DFT (r2SCAN) predicts that V_Hf in monoclinic hafnium oxide (M_tot = 1 μ_B at q = +1, M_tot = 0 μ_B at q = 0) (remark: the same atoms are lower as another defect; such energies were too low in their lab check) has an Eem^vert (e⁻ capture, initial q = +1) of 3.28 eV. DD-r2SCAN gives a vanadium dopant on a Si site in β-silicon nitride (M_tot = 2 μ_B at q = -1, M_tot = 3 μ_B at q = -2) (remark: such values missed their lab check) an Eem^vert (e⁻ capture, initial q = -1) of 0.61 eV, a vertical defect-to-conduction-band transition energy, initial charge -2 of 2.19 eV, a vertical photoluminescence energy for hole capture at charge -2 of 4.76 eV and a vertical absorption energy for exciting a valence band electron to the defect at charge -1 of 6.34 eV. hybrid DFT (HSE06) gives interstitial W in wurtzite GaN (P63mc) (net spin 1 μB at charge +5 and 0 μB at charge +4) (remark: an unsure charge correction; such energies were too low in their lab check) an Eem^vert (e⁻ capture, initial q = +5) of 2.20 eV and a vertical absorption energy for exciting a valence band electron to the defect at charge +5 of 1.01 eV. HISS gives interstitial C in alpha-Al2O3 (R-3c) (net spin 0 μB at charge +4 and 1 μB at charge +3, in a metastable form at charge +4) (remark: the same atoms are lower as another defect; an unsure charge correction; such values missed their lab check) an Eem^vert (e⁻ capture, initial q = +4) of 4.52 eV, a vertical defect-to-conduction-band transition energy, initial charge +3 of 9.24 eV, a vertical photoluminescence energy for hole capture at charge +3 of 0.21 eV and a vertical absorption energy for exciting a valence band electron to the defect at charge +4 of 4.92 eV. DFT (r2SCAN) gives Ga on C's site in C (Fd-3m) (net spin 1 μB at charge 0 and 0 μB at charge -1) (remark: such energies were too low in their lab check) an Eem^vert (e⁻ capture, initial q = 0) of 3.51 eV, a vertical defect-to-conduction-band transition energy, initial charge -1 of 3.77 eV, a vertical photoluminescence energy for hole capture at charge -1 of 0.59 eV and a vertical absorption energy for exciting a valence band electron to the defect at charge 0 of 0.85 eV. DD-r2SCAN predicts that V_O-V_O in cubic indium oxide (spin-polarized, total moment 1 μB at charge state +3 and 0 μB at charge state +2, not the lowest-energy structure but a metastable one at charge state +3) (remark: one charge is never the lowest (negative U); the pair isn't bound at some charges; the host also self-traps holes; such values missed their lab check) has a vertical photoluminescence energy for hole capture at charge +2 of 1.04 eV and a vertical absorption energy for exciting a valence band electron to the defect at charge +3 of 2.47 eV. DD-r2SCAN gives Sn_Si-Mg_Si in quartz (silica) (P3_221, No. 154) (M_tot = 1 μ_B at q = +1, M_tot = 0 μ_B at q = 0) (remark: it has rearranged away from the named sites; the same atoms are lower as another defect; such values missed their lab check) an Eem^vert (e⁻ capture, initial q = +1) of 5.27 eV, a vertical defect-to-conduction-band transition energy, initial charge 0 of 9.40 eV, a vertical photoluminescence energy for hole capture at charge 0 of 1.18 eV and a vertical absorption energy for exciting a valence band electron to the defect at charge +1 of 5.31 eV. hybrid DFT (HSE06) predicts that V_Si-C_Si in Si (silicon) (M_tot = 1 μ_B at q = +1, M_tot = 0 μ_B at q = 0) (remark: the spin is unsure; may be a broken-symmetry spin state; such energies were too low in their lab check) has an Eem^vert (e⁻ capture, initial q = +1) of 0.71 eV, a vertical defect-to-conduction-band transition energy, initial charge 0 of 1.08 eV, a vertical photoluminescence energy for hole capture at charge 0 of 0.06 eV and a vertical absorption energy for exciting a valence band electron to the defect at charge +1 of 0.43 eV. DD-r2SCAN predicts that Te_O in monoclinic zirconia (4-fold Zr-coordinated O site, mean distance 2.21 Å, total magnetic moment 1 μB for q = +5 and 0 μB for q = +4, metastable configuration for q = +5) (remark: it has rearranged away from the named sites; one charge is never the lowest (negative U); an unsure charge correction; such values missed their lab check) has an Eem^vert (e⁻ capture, initial q = +5) of 3.68 eV and a vertical defect-to-conduction-band transition energy, initial charge +4 of 5.73 eV. hybrid DFT (HSE06) gives V_Si in hafnon (hafnium silicate) (M_tot = 2 μ_B at q = -2, M_tot = 1 μ_B at q = -3) (remark: one charge is never the lowest (negative U); the spin is unsure; such energies were too low in their lab check) an Eem^vert (e⁻ capture, initial q = -2) of 3.04 eV, a vertical defect-to-conduction-band transition energy, initial charge -3 of 5.95 eV, a vertical photoluminescence energy for hole capture at charge -3 of 1.29 eV and a vertical absorption energy for exciting a valence band electron to the defect at charge -2 of 4.21 eV. DD-r2SCAN gives Ga_i in beta-gallium oxide (C2/m, No. 12) (M_tot = 1 μ_B at q = +2, M_tot = 0 μ_B at q = +1) (remark: one charge is never the lowest (negative U); such values missed their lab check) an Eem^vert (e⁻ capture, initial q = +2) of 0.11 eV and a vertical defect-to-conduction-band transition energy, initial charge +1 of 2.62 eV. DD-r2SCAN gives Pt on Hf's site in HfZrO4 (Pc) (net spin 0 μB at charge -2 and 1 μB at charge -3, in a metastable form at charge -3) (remark: one charge is never the lowest (negative U); the host also self-traps holes; such values missed their lab check) a vertical photoluminescence energy for hole capture at charge -3 of 3.56 eV. hybrid DFT (HSE06) gives Mn_Si in 4H-silicon carbide (hexagonal Si site, spin moment 2 μB in charge state +1 and 3 μB in charge state 0) (remark: such energies were too low in their lab check) an Eem^vert (e⁻ capture, initial q = +1) of 1.70 eV, a vertical defect-to-conduction-band transition energy, initial charge 0 of 2.46 eV, a vertical photoluminescence energy for hole capture at charge 0 of 0.68 eV and a vertical absorption energy for exciting a valence band electron to the defect at charge +1 of 1.44 eV. DD-r2SCAN gives Zn_In in InGaZnO4 (IGZO) (P2/m, No. 10) (cations ordered, In site, first shell of 6 O with mean distance 2.19 Å, m_tot = 2 μB at q = +1 and 1 μB at q = 0) (remark: such values missed their lab check) an Eem^vert (e⁻ capture, initial q = +1) of 1.96 eV and a vertical absorption energy for exciting a valence band electron to the defect at charge +1 of 2.13 eV. hybrid DFT (HSE06) predicts that Mn_Ge in Ge (germanium) (M_tot = 3 μ_B at q = 0, M_tot = 4 μ_B at q = -1) (remark: may be a broken-symmetry spin state; such energies were too low in their lab check) has an Eem^vert (e⁻ capture, initial q = 0) of 0.55 eV, a vertical defect-to-conduction-band transition energy, initial charge -1 of 0.64 eV, a vertical photoluminescence energy for hole capture at charge -1 of 0.15 eV and a vertical absorption energy for exciting a valence band electron to the defect at charge 0 of 0.24 eV.